crystal & symmetry & theory & electron effective mass m* [m₀] \\
\hline
Ag3HfKTe4 & P-43m & MVS & 0.90 \\
C18H12N2S2 & C2 & GLLB-SC & 2.95 \\